DFT results

Crystal, Space group, Theory, Remark, E_form [eV atom⁻¹]
SnSiGe2, "Pmc21, #26", rSCAN, doubtful: it includes the strain energy of another functional's geometry, 0.1